DFT results

| crystal | system | method | remark | ΔE relative to the most stable form with 3m site symmetry [eV] | mean nearest-neighbour distance of aluminum [Å] | Al off-center displacement [Å] |
|---|---|---|---|---|---|---|
| 4H polytype of SiC (P6₃mc) in which aluminum occupies 1.56% of the silicon sites (7.6×10²⁰ dopants per cm³) | periodic array of neutral dopants, site beside 4 C (hexagonal), at the undoped r2SCAN lattice, a competing form, moved to the site beside 4 C (quasi-cubic), site symmetry 3m | r2SCAN | not checked against measurements | 0.00 | 1.975 | 0.00 |